- NiZr2Te4 (C2/m), (001)-oriented surface, slab: large: RPBE RPBE ΔE_ads(*H) 0.84 eV, CO adsorption energy (RPBE) -0.52 eV, RPBE adsorption energy of H relative to that of CO 1.37 eV
- Cu3HgSe4 (P-43m), (110) surface: RPBE RPBE ΔE_ads(*H) -0.23 eV, CO adsorption energy (RPBE) -0.29 eV, RPBE adsorption energy of H relative to that of CO 0.06 eV
- Ba10RuO11 (Immm), (001)-oriented surface, slab: large: RPBE RPBE ΔE_ads(*H) -0.15 eV, CO adsorption energy (RPBE) -0.73 eV, RPBE adsorption energy of H relative to that of CO 0.58 eV
- SrPdSi (P2_13): RPBE RPBE ΔE_ads(*H) -0.35 eV
- Cu31Zn6Ga14 (R3m), (11-20)-oriented surface: RPBE (remark: relaxed again to a volume 8% larger than its try's) RPBE ΔE_ads(*H) -0.16 eV
- CrIr3 (I4/mmm), (112) surface: RPBE RPBE ΔE_ads(*H) -0.45 eV, OH adsorption energy (RPBE) -0.02 eV, RPBE adsorption energy of H relative to that of OH -0.43 eV
- TaMoAu (C2/m), (001)-oriented surface, slab: large: RPBE RPBE ΔE_ads(*H) 0.24 eV
- Nd3Ni3Sb4 (I-43d): RPBE RPBE ΔE_ads(*H) -0.47 eV, RPBE ΔE_ads(*N) 0.32 eV, hydrogen adsorption energy minus nitrogen adsorption energy calculated with the RPBE functional -0.79 eV
- ZrGeSb (P4/nmm), (001)-oriented surface: RPBE RPBE ΔE_ads(*H) 0.05 eV, CH3 adsorption energy (RPBE) 0.61 eV, RPBE adsorption energy of H relative to that of CH3 -0.56 eV
- WMo3N4 (Cmc2_1), (010)-oriented surface, slab: large: RPBE RPBE ΔE_ads(*H) -0.63 eV, RPBE ΔE_ads(*N) 0.74 eV, hydrogen adsorption energy minus nitrogen adsorption energy calculated with the RPBE functional -1.36 eV
- Ti3NbC4 (Pm-3m), (100)-oriented surface: RPBE RPBE ΔE_ads(*H) -0.27 eV
- beta-tantalum (P4_2/mnm): RPBE RPBE ΔE_ads(*H) -0.93 eV
- Mg9Ni4Cu5Sb9 (I-4m2), (100)-oriented surface: RPBE RPBE ΔE_ads(*H) -0.35 eV
- W5TcAs12 (P-1), (001) surface: RPBE RPBE ΔE_ads(*H) -0.01 eV, OH adsorption energy (RPBE) 0.38 eV, RPBE adsorption energy of H relative to that of OH -0.39 eV
- PtCu2Zn (P4/mmm), (111) surface, slab: large: RPBE RPBE ΔE_ads(*H) -0.34 eV, CH3 adsorption energy (RPBE) 0.88 eV, RPBE adsorption energy of H relative to that of CH3 -1.22 eV
- Co2CuIn7 (I4/mmm), (101) surface, slab: large: RPBE (remark: relaxed again to a volume 8% larger than its try's) RPBE ΔE_ads(*H) -0.15 eV, CO adsorption energy (RPBE) -1.93 eV, RPBE adsorption energy of H relative to that of CO 1.78 eV
- LaPrSn6 (Amm2), (113)-oriented surface: RPBE RPBE ΔE_ads(*H) -0.06 eV, CO adsorption energy (RPBE) -0.54 eV, RPBE adsorption energy of H relative to that of CO 0.48 eV
- Mg5Pd6Bi (P4/mmm), (001)-oriented surface: RPBE RPBE ΔE_ads(*H) -0.03 eV
- Co2Ni3P3 (I4/mmm), (001)-oriented surface: RPBE RPBE ΔE_ads(*H) -0.46 eV, RPBE ΔE_ads(*S) -0.40 eV, hydrogen adsorption energy minus sulfur adsorption energy calculated with the RPBE functional -0.06 eV
- VMo7PdAu3 (C2/m), (001) surface: RPBE RPBE ΔE_ads(*H) 0.14 eV, CO adsorption energy (RPBE) -0.78 eV, RPBE adsorption energy of H relative to that of CO 0.92 eV
- LiMgRhSn (F-43m), (111)-oriented surface: RPBE RPBE ΔE_ads(*H) -0.37 eV
- Ca2CoNi3Si4 (P-4m2), (001)-oriented surface, slab: large: RPBE RPBE ΔE_ads(*H) -0.23 eV, RPBE ΔE_ads(*N) -0.97 eV, hydrogen adsorption energy minus nitrogen adsorption energy calculated with the RPBE functional 0.73 eV
- NiPtSi (Pnma), (210)-oriented surface: RPBE RPBE ΔE_ads(*H) -0.28 eV
- Mn3N4 (Pnma), (121)-oriented surface: RPBE RPBE ΔE_ads(*H) -0.89 eV, RPBE ΔE_ads(*S) -0.24 eV, hydrogen adsorption energy minus sulfur adsorption energy calculated with the RPBE functional -0.65 eV
- CaB2C2 (P4/mbm), (001)-oriented surface, slab: large: RPBE RPBE ΔE_ads(*H) -0.07 eV
- Na3Sr2TaO6 (Fddd), (103) surface: RPBE RPBE ΔE_ads(*H) 0.32 eV
- YRu2Zn20 (Fd-3m), (111)-oriented surface: RPBE RPBE ΔE_ads(*H) -0.32 eV, RPBE ΔE_ads(*S) -1.75 eV, hydrogen adsorption energy minus sulfur adsorption energy calculated with the RPBE functional 1.43 eV
- TaW3Si8 (P4/mmm): RPBE RPBE ΔE_ads(*H) -0.30 eV, OH adsorption energy (RPBE) -1.29 eV, RPBE adsorption energy of H relative to that of OH 0.98 eV
- Ni3Ga3Al (I41/acd): RPBE RPBE ΔE_ads(*H) -0.34 eV
- TiFe40Zn7 (Cm), (001) surface: RPBE RPBE ΔE_ads(*H) -0.08 eV, OH adsorption energy (RPBE) -1.00 eV, RPBE adsorption energy of H relative to that of OH 0.92 eV
- OsSbSe (P2_1/c), (100)-oriented surface: RPBE RPBE ΔE_ads(*H) -0.17 eV
- CuInSeS (I2_12_12_1), (012)-oriented surface: RPBE RPBE ΔE_ads(*H) 0.17 eV